First-principles data

formula & space group & system & theory & remark & result \\
\hline
elementary step MoBr4* + H* → MoBr3* + HBr* on β-Mo2N(001) with mixed Mo/N termination & - & - & harmonic transition-state theory on optB88-vdW//rev-vdW-DF2 & the same calculation in rev-vdW-DF2 missed its lab check on barriers; the program warned about an electronic state; close to its periodic image, so may depend on the cell's size; a much lower path may exist; the path's real top is probably higher; probably too high; only an estimate, as no saddle converged; a reactant or product has no intact minimum & log10(k_f/s⁻¹) at 200 °C, per site at unit coverages -16.6; log10(k_f/s⁻¹) at 300 °C, per site at unit coverages -11.1; log10(k_f/s⁻¹) at 400 °C, per site at unit coverages -7.2 \\
the first intermediate in the aqueous cleavage of the Si-Si bond of SiH3-SiH3 (a cluster model of silicon) by OH⁻ & - & 2 further explicit waters, etchant at 1 mol/L, associative path; at this point: adduct & ωB97M-V/SMD//B3LYP-D4 & - & Si-Si Wiberg bond order (bond to the leaving group) 0.96; q_IAO(central Si) 0.54 e; intrinsic atomic orbital (IAO) charge of the departing silicon 0.31 e; Wiberg bond index of the newly formed Si–O bond 0.35 \\
tetragonal (P42/nmc) HfO2 with Sc on 3.12% of the cation sites and V on 3.12% of the cation sites & - & stress-free, one quasi-random Hf30ScVO64 cell & HSE06 on r2SCAN+rVV10 geometries & not checked against measurements & highest occupied state relative to that of the ferroelectric Pca2_1 phase (anion alignment) -0.16 eV; lowest unoccupied level relative to that of the polar Pca21 phase, aligned at the anions 0.77 eV \\
gas-phase adduct of Nb(NH2)2F3 with NH3 preceding protonolysis to Nb(NH2)3F2 and HF & - & singlet & PW6B95-D3(BJ)//ωB97X-D3(BJ) & not checked against measurements & relative enthalpy at 298 K (vs. separated reactants) -76.4 kJ mol⁻¹ \\
a-SiO2-coated a-InGaZnO4 (model structure 2) & - & O vacancy with added 2 F (charge 0; 5.3 Å into the amorphous SiO2 from the interface; nearest its centre are O at 1.4 Å, Si at 1.9 Å and O at 2.0 Å) in a stack & PBEsol on HSE06 geometries & atoms' shifts narrowly missed their lab check; one small model of the interface & defect-induced initial-state O 1s core-level shift for one atom 4.4 Å from the defect center 0.08 eV; defect-induced initial-state O 1s core-level shift for one atom 4.7 Å from the defect center 0.11 eV; defect-induced initial-state Si 2p core-level shift for one atom 5.1 Å from the defect center 0.13 eV; defect-induced initial-state O 1s core-level shift for one atom 5.6 Å from the defect center -0.25 eV; defect-induced initial-state O 1s core-level shift for one atom 5.9 Å from the defect center 0.05 eV; defect-induced initial-state O 1s core-level shift for one atom 6.0 Å from the defect center 0.04 eV \\
rearranged form of amorphous InGaZnO4 with OH & - & recoil ejection of Zn from the surface, kick along the outward normal to the Zn atom, which has 4 Zn-O bonds to the surface and lies 1.66 Å below the highest atom, 1.16 nm² cell at 0 K, one trajectory after a recoil of 14.99 eV, the departing fragment being the kicked atoms with any ligands that hung on them, less any that have broken away & r2SCAN molecular dynamics & a learned potential made the glass & sphere-projected magnetic moment of the leaving fragment at 8.13 fs 0.00 Bohr magnetons; sphere-projected magnetic moment of the leaving fragment at 16.71 fs 0.00 Bohr magnetons; sphere-projected magnetic moment of the leaving fragment at 24.19 fs 0.00 Bohr magnetons; sphere-projected magnetic moment of the leaving fragment at 33.19 fs 0.00 Bohr magnetons; sphere-projected magnetic moment of the leaving fragment at 43.69 fs 0.00 Bohr magnetons; sphere-projected magnetic moment of the leaving fragment at 55.69 fs 0.16 Bohr magnetons \\
antipolar Pbca phase of ZrO2 with Ge and Ti substituted on 3.12% and 3.12% of the cation sites, respectively & - & stress-free, one quasi-random Zr30GeTiO64 cell & r2SCAN+rVV10 & not checked against measurements & theoretical bandgap (counting any defect levels) 3.41 eV \\
the aqueous cleavage of the Ge-Si bond of Ge(SiH3)(OH)F-SiH3 (a cluster model of SiGe) by water & - & 3 further explicit waters, in pure water, associative path & r2SCAN-D4/SMD//B3LYP-D4 & this method missed its lab check; in ωB97M-V/SMD it lies below a neighboring minimum, so is no barrier from that side & G_rel of the 1st TS (Ge–O formation with 2-fold H transfer, 25 °C, separated reactants as reference) 44.8 kJ mol⁻¹; ΔG(TS3, 2 H transfers) vs. separated reactants at 25 °C 130.1 kJ mol⁻¹ \\
Ga at the coincidence boundary between Mo (001) and TiN (001) & - & one solute atom per 0.79 nm², matched at 8:9 surface cells, rotated by 45°, TiN strained by -0.7% and -0.7% & GGA-PBEsol & not checked against measurements; an idealized interface, with no sites tried inside the TiN & solute binding energy at the most stable site relative to a substitutional site in bulk Mo, negative if bound -1.58 eV \\
bare Mo(110) & - & band of the C-H stretch of CH2 bonded to two Mo and N (the higher in wavenumber of 2 such; one mode per cell) at the reacting site after the step NMe2* → MeN=CH2* + H* (earlier: NMe2 is adsorbed alone), 1.1 nm² cell & rev-vdW-DF2 & the product may have lower forms & mean bond length ⟨r⟩ of the stretching bonds 1.109 Å \\
sapphire (Al2O3) & - & (O_i–Y_Al) defect complex, charge +1, spin 1/2, about C1 symmetry, nucleus: O with 1 O at 1.32 Å, 1 Al at 1.79 Å and 1 Y at 2.45 Å, part of the defect and with the most spin & r2SCAN on HSE06 geometries & - & ¹⁷O nuclear quadrupole coupling e²Qq/h 14.4 MHz; net unpaired spin inside the atomic Voronoi polyhedron 0.446 electrons \\
gaseous Al(SiH3)Cl & - & name: chloro(silyl)aluminium & binary-encounter-Bethe (BEB) theory on Hartree-Fock orbitals with an ωB97M-V threshold & this method missed its lab check & maximum total ionisation cross section by electron impact 11.2 Å² \\
C diffusion along the Σ7 (21-30)[0001] symmetric tilt grain boundary in hcp Ru & - & - & RPBE & the same calculation in r2SCAN missed its lab check & relative stability of substitutional C (energy above the lowest-energy C state there) 0.77 eV; relative stability of the C interstitial (energy above the lowest-energy C state there) 0.00 eV \\
V_O + H near the HfSiO4/Si(001) interface & - & 0.4 Å into the amorphous HfSiO4 from interface 1, the upper (001) face of Si against HfSiO4 & HISS & one site in one model; not checked against measurements & energy required to remove the H atom to a free neutral atom at fixed defect charge +1 3.27 eV; E_bind (isolated H atom reference, E_F = E_V + E_g/2 of Si, > 0 if bound) 2.72 eV; E_bind (isolated H atom reference, E_F = E_CBM(Si), > 0 if bound) 2.01 eV \\
a Ga dangling bond (backed by two As and one O) with Ge in place of the Ga near the interface of Al2O3 on Ga-terminated GaAs(001) & - & 0.7 Å into the GaAs from interface 1, the upper cation-terminated (001) face of GaAs against Al2O3 & HSE06 hybrid DFT & one site in one model; a hybrid's energy for a metal is a doubtful reference; not checked against measurements & passivation reaction energy (negative if exothermic) exchanging atoms with Ge and α-Ga (Fermi level at mid-gap of GaAs) 0.65 eV \\
fluorine-terminated m-ZrO2(-111) with a F surface density of 18.0 nm⁻² & - & ligand transfer F* + AlCl3 → Cl* + AlFCl2, which hands Cl to a top Zr atom (originally bonded to 5 F and 3 O), 1.33 nm² cell & rev-vdW-DF2//r2SCAN+rVV10 & not checked against measurements; the starting site has a lower form; the surface is metastable, as it has a lower form & relative energy of the most stable bound configuration found, referenced to the separated reactants -1.39 eV; ΔE_r from the lowest-energy bound state found to the separated products 1.55 eV \\
H-transfer step from adsorbed CH3C(O)O to the Rh(100) surface, CH3C(O)O* → CH2C(O)O* + H* & - & - & optB88-vdW//rev-vdW-DF2 & not checked against measurements & reaction energy with each species adsorbed separately 0.07 eV \\
an extra Ge atom in amorphous Ti47N33O20 & - & relaxed from the largest voids, mean over sites & PBEsol on r2SCAN geometries & the same calculation in r2SCAN missed its lab check; a learned potential made the glass; other atoms move most in some hops; single hops understate the barrier to diffusion & energy barrier of the most facile single hop 1.34 eV; E_sol(TS) of the lowest-barrier hop, ref. bulk Ge 2.53 eV \\
amorphous LaAlO3 network & - & reaction La-O + HCl → La-Cl + H-O of one molecule with one La-O bond, at one 2.7 Å bond picked as typical, with the attacked La bonded to 7 O, and the leaving O to 2 Al and 2 La at angles of 77°, 92° and 134° to the bond & r2SCAN+rVV10 & this method missed its lab check on reaction energies; a learned potential made the glass; other bonds change too; the search is unsure in glasses with a metal; the molecule falls apart with no barrier; the attacked bond doesn't fully break; includes a lasting rearrangement of the glass & ΔG_r (T = 25 °C, p_i = 1 bar for every gas) 0.18 eV; ΔG_r (T = 400 °C, p_i = 1 bar for every gas) 0.76 eV; ΔG_r (T = 900 °C, p_i = 1 bar for every gas) 1.50 eV \\
a parallel bilayer of MgCl2 on ZrS2 in AbC CaB stacking & - & sites lettered from the bottom, anions in capitals, strained to a common lattice & rev-vdW-DF2 & not checked against measurements & E_rel (reference: AbC AbC stacking) 56.40 meV per unit cell; vertical separation between the closest atomic planes of neighboring layers 3.579 Å; ΔV (top vacuum − bottom vacuum) 119.3 mV \\
W(110) surface carrying 1.2 adsorbed sulfur atoms per nm², with no termination before adsorption & - & 0.85 nm² cell & r2SCAN+rVV10 & - & Q_Bader (mean) of added S bound to 4 W -0.91 e; mean bonded S-W interatomic distance, added S attached to 4 W 2.586 Å \\
gaseous SiPhCl3 & - & name: trichloro(phenyl)silane & G0W0@ωB97X-D3(BJ)//ωB97X-D3(BJ) & - & binding energy of occupied level 7 counted down from the HOMO, degenerate levels counted once 12.8 eV; binding energy of occupied level 8 counted down from the HOMO, degenerate levels counted once 13.1 eV; binding energy of occupied level 9 counted down from the HOMO, degenerate levels counted once 13.1 eV; binding energy of occupied level 10 counted down from the HOMO, degenerate levels counted once 14.5 eV; binding energy of occupied level 11 counted down from the HOMO, degenerate levels counted once 14.6 eV; binding energy of occupied level 12 counted down from the HOMO, degenerate levels counted once 14.9 eV \\
GaAl3P4 & P-43m & Rh on Al's site, an ordered alloy, in the growth that favours it most, with chemical potentials relative to the elements of -1.3 eV for Rh and -1.03 eV for Al & r2SCAN with HSE06 band edges & an unsure finite-size correction; not checked against measurements & charge-state -3 formation energy (E_F at the VB maximum) 9.37 eV \\
triclinic Ge4SeS3 & P-1 & As_Se defect, an ordered alloy & r2SCAN+rVV10 with HSE06 band edges & this method missed its lab check & highest thermodynamically stable charge state 0.00 e; lowest thermodynamically stable charge state -1 e \\